Formula  Symmetry  Case  Functional  Workfunction [eV]
(1 0 0)-oriented Ge1 In1 Mg2 Sr1 surface  I4mm, no. 107  6.8 Å film  HSEsol  3.5